formula	symmetry	case	theory	remark	result
gas-phase dissociative electron attachment e⁻ + AlH(OEt) → AlH⁻ + OEt	-	-	PBE0-D3(BJ)//ωB97X-D3(BJ)	not checked against measurements; a structure keeps a stray imaginary mode	0 K thermochemical threshold energy 3.03 eV
isolated Cu adatom on one Co layer pseudomorphic with Ru(0001)	-	-	r²SCAN+rVV10	not checked against measurements; a lower site may have been missed; the program warned about an electronic state; the added element's arrangement is assumed	minimum activation energy for surface diffusion by hopping 0.110 eV
CH3CH2CH2C on the Si-terminated (111) surface of C54-phase TiSi2	-	-	r²SCAN+rVV10//rev-vdW-DF2	the same calculation in rev-vdW-DF2 missed its lab check	formation energy (reference species: CH4(g), H2(g)) 3.36 eV
hydroxylated α-Al2O3(0001) termination with 15.3 μ-OH/nm²	-	surface O atom (bonded to 2 Al, and to Hf of the adsorbate; accepting an H bond from O; level with the adsorbate-free surface's top heavy atom) beside the adsorbed product of the step O-H* + Hf(NEtMe)4 → O-Hf(NEtMe)3* + HNEtMe, adsorbate coverage of 0.73 per nm²	PBEsol ΔSCF on r²SCAN+rVV10 geometries	its lab check passed, but had no case like this; the product may have lower forms	O 1s XPS peak position on a binding-energy scale zeroed at the adsorbate-free surface's vacuum level and calibrated with one measured line 533.45 eV; oxygen 1s core-electron binding energy shift (ΔCEBE) from the same level in the substrate -0.89 eV
gas-phase DEA reaction e⁻ + SiBr → Si + Br⁻	-	-	r²SCAN-D4//ωB97X-D3(BJ)	not checked against measurements	0 K thermochemical threshold energy 0.52 eV
•Si≡O3 defect near the SiO2/Si(111) interface	-	4.8 Å into the amorphous SiO2 from interface 2, total charge 0, reaction: Si• + H2 → Si-H + H	r²SCAN+rVV10	one path at one site in one model; the same calculation in HSE06 missed its lab check	energy of the initial state with respect to the neutral dangling bond plus free H2 0.01 eV; ΔE_TS vs. DB⁰ + H2(g) 0.37 eV; ΔE_FS vs. DB⁰ + H2(g) 0.21 eV; reaction energy for infinitely separated reactants and products 0.36 eV
amorphous Zr2Al2O7	-	reaction Zr-O + HF → Zr-F + H-O of one molecule with one Zr-O bond, at one 2.28 Å bond picked as typical, with the attacked Zr bonded to 8 O, and the leaving O to 2 Al and 2 Zr at angles of 99°, 102° and 135° to the bond	r²SCAN+rVV10	a learned potential made the glass	theoretical HOMO–LUMO gap at Γ of the initial molecule-free cell 3.92 eV
gas-phase dissociative ionization e⁻ + TaCl3(NEtMe) → TaCl3 + NEtMe⁺ (rearranged) + 2 e⁻	-	-	r²SCAN-D4//ωB97X-D3(BJ)	not checked against measurements; a ground state's spin is unsure	0 K thermochemical threshold energy 9.07 eV
gaseous SiCl3(OPh)	-	name: trichloro(phenoxy)silane	B2GP-PLYP-D3(BJ)//ωB97X-D3(BJ)	not checked against measurements	vertical ionization energy 9.15 eV; adiabatic ionization energy (AIE) 8.61 eV; adiabatic EA 0.48 eV; anion VDE 2.67 eV
amorphous SiO2 surface with an OH density of 4.1 nm⁻²	-	SiCl4 adsorbed, surface cell area 1.45 nm²	transition-state theory on rev-vdW-DF2//r²SCAN+rVV10	not checked against measurements; one patch of a glass that a learned potential made; the reference surface relaxed to a lower form; the slab has a lower form	E_a(molecular desorption, 250 °C) in the Arrhenius rate law 0.43 eV; lg(k_des/s⁻¹), molecular desorption, T = 150 °C 10.6; lg(k_des/s⁻¹), molecular desorption, T = 250 °C 11.6; lg(k_des/s⁻¹), molecular desorption, T = 350 °C 12.2; lg(k_des/s⁻¹), molecular desorption, T = 450 °C 12.7
wurtzite AlN	P63mc	S on N's site, charge +1, no free-carrier scattering, 1e20 defects/cm³	HSE06 (partly with r²SCAN force constants) + T-matrix and Boltzmann transport	the same calculation in r2SCAN missed its lab check on dopants that give free carriers; the defect's scattering is probably a little low	mean phonon-defect scattering rate τ⁻¹ at a frequency of 2 THz 0.21 ns⁻¹; mean phonon-defect scattering rate τ⁻¹ at a frequency of 3 THz 1.6 ns⁻¹; mean phonon-defect scattering rate τ⁻¹ at a frequency of 4 THz 10 ns⁻¹; mean phonon-defect scattering rate τ⁻¹ at a frequency of 6 THz 160 ns⁻¹; mean phonon-defect scattering rate τ⁻¹ at a frequency of 8 THz 97 ns⁻¹; mean phonon-defect scattering rate τ⁻¹ at a frequency of 12 THz 79 ns⁻¹
antiphase boundary on (0 1 1) with displacement vector 1/2[1 0 0] in fluorite PtAl2	-	-	PBEsol + Landauer transport	the same calculation in r2SCAN missed its lab check on pure metals' clean boundaries	area-specific resistance 0.800 fΩ m²; mean reflection coefficient for electrons 41.8 %; Landauer conductance per unit cross-sectional area 0.5222 ×10¹⁵ S/m²
4H-silicon carbide	-	Li_{Si}, 4H polytype, quasi-cubic Si site, charge q = 0, spin moment 3 μ_B, defect density 1 × 10²⁰ cm⁻³	PBEsol (partly with r²SCAN force constants) + T-matrix and Boltzmann transport	the same calculation in r2SCAN missed its lab check; leaves out scattering by the defect's spin or reorientation; the change in the bonds probably reaches beyond the atoms calculated; from a small supercell, whose images affect the defect strongly	mean phonon-defect scattering rate τ⁻¹ at a frequency of 2 THz 0.78 ns⁻¹; mean phonon-defect scattering rate τ⁻¹ at a frequency of 3 THz 4.1 ns⁻¹; mean phonon-defect scattering rate τ⁻¹ at a frequency of 4 THz 15 ns⁻¹; mean phonon-defect scattering rate τ⁻¹ at a frequency of 6 THz 160 ns⁻¹; mean phonon-defect scattering rate τ⁻¹ at a frequency of 8 THz 160 ns⁻¹; mean phonon-defect scattering rate τ⁻¹ at a frequency of 12 THz 120 ns⁻¹
gaseous 1,3-diisopropyltriazene (Htriaz)	-	N atom (bonded to 2 N), gas phase, single molecule	PBEsol ΔSCF on r²SCAN+rVV10 geometries	-	N 1s XPS binding energy on the vacuum scale with single-line experimental calibration 406.37 eV; N 1s core-level shift with respect to N bound to 3 H atoms in gaseous NH3 0.85 eV
amorphous Ga-Zn-O with Ga:Zn = 1:2	-	O atom (bonded to 1 Ga and 3 Zn; 3.90 Å from the defect) at interstitial H (charge +1; as a hydroxyl; nearest metals Ga at 2.4 Å, Zn at 2.5 Å, Zn at 2.5 Å, Zn at 2.6 Å and Zn at 2.8 Å)	HSE06 on r²SCAN geometries	such values missed their lab check; a learned potential made the glass; includes a lasting rearrangement of the glass; the sign means little, as η is near 1	¹⁷O quadrupolar coupling constant C_Q 3.56 MHz
InGaZnO4 quenched into the amorphous state at 3 K ps⁻¹	-	O atom (bonded to 1 In, 1 Ga and 1 Zn at 1.87 to 2.12 Å), defect-free, melt-quenched sample 5	LAK on r²SCAN geometries	such values missed their lab check; a learned potential made the glass	¹⁷O quadrupolar coupling constant C_Q 4.02 MHz